DFT results

[r2SCAN] rhombohedral AlFe3Zr2 (space group R-3m, rhombohedral): density = 6.81 g/cm^3, decomposition energy ΔEd (compound minus competing phases) = 15 meV per atom, atomization energy per atom = 5.12 eV atom⁻¹, DOS at the Fermi level = 0.78 per eV per atom
[r2SCAN] monoclinic V3NaSe6 (space group Cm, monoclinic): density = 4.54 g/cm^3, decomposition energy ΔEd (compound minus competing phases) = 14 meV per atom, atomization energy per atom = 4.00 eV atom⁻¹, DOS at the Fermi level = 0.26 per eV per atom
[PBE] orthorhombic AlPdTi (space group Cmcm, orthorhombic): density = 6.32 g/cm^3, decomposition energy ΔEd (compound minus competing phases) = 78 meV per atom, atomization energy per atom = 4.74 eV atom⁻¹, DOS at the Fermi level = 0.92 per eV per atom
[PBE] rhombohedral Be2BO3Br (space group R32, rhombohedral): density = 2.71 g/cm^3, decomposition energy ΔEd (compound minus competing phases) = -65 meV per atom, atomization energy per atom = 5.80 eV atom⁻¹
[r2SCAN] monoclinic CsAs2F7 (space group P2/c, monoclinic): density = 3.73 g/cm^3, decomposition energy ΔEd (compound minus competing phases) = 15 meV per atom, atomization energy per atom = 3.71 eV atom⁻¹
[r2SCAN] cubic thallium hexachlorostannate (Tl2SnCl6) (space group Fm-3m, cubic): density = 4.88 g/cm^3, atomization energy per atom = 2.94 eV atom⁻¹
[PBEsol] orthorhombic ZnPtC2N2 (space group Cmcm, orthorhombic): density = 5.46 g/cm^3, DOS at the Fermi level = 0.06 per eV per atom
[r2SCAN] triclinic Ta2Na8S9 (space group P-1, triclinic), no spin: density = 2.86 g/cm^3, atomization energy per atom = 4.01 eV atom⁻¹